DFT results

[HSE06] Ti3VC2Sb2(11-20) surface [P3m1], 8.0 Å film (remark: doubtful: it includes the strain energy of another functional's geometry): surface energy = 1.77 J/m²
[MACE-MPA-0 (machine-learned potential)] ErPdAsP [P4/nmm], (100) surface, 5.8 Å film: surface energy = 1.20 J/m²
[PBEsol] CaLaInGa intermetallic [F-43m], (110) face, 5.3 Å film: surface energy = 0.82 J/m²
[r2SCAN] BaIn2Te4 [P4/nbm], (101) surface, 5.4 Å film: surface energy = 0.24 J/m²
[WC] MgZrAl intermetallic [P-62m], (10-10) face, 6.8 Å film (remark: doubtful: it includes the strain energy of another functional's geometry): surface energy = 1.68 J/m²
[LDA] Pd2Al [Pnma], (001) surface, 11.7 Å film (remark: doubtful: it includes the strain energy of another functional's geometry): surface energy = 2.06 J/m²
[PET-OMAD-S (machine-learned potential)] Ca2PdAl3 intermetallic [P6_3/mmc], (10-10) face, 9.7 Å film: surface energy = 0.86 J/m²
[optB88-vdW] BaPdGe3 [I4mm], (100) surface, 4.5 Å film (remark: doubtful: it includes the strain energy of another functional's geometry): surface energy = 0.77 J/m²
[EAM (force field)] ZrAuCu intermetallic [P-6m2], (11-20) face, 8.9 Å film: surface energy = 1.35 J/m²
[HSE06] MgAu3Zn4 [C2/m], (010) surface, 9.1 Å film (remark: doubtful: it includes the strain energy of another functional's geometry): surface energy = 1.10 J/m²
[LDA] Mg2CdZnO4 (magnesium cadmium zinc oxide) [Cm], (010) face, 5.0 Å film (remark: doubtful: it includes the strain energy of another functional's geometry): surface energy = 1.43 J/m²
[PBEsol] Mg2YPd intermetallic [Cmcm], (001) face, 12.4 Å film: surface energy = 1.01 J/m²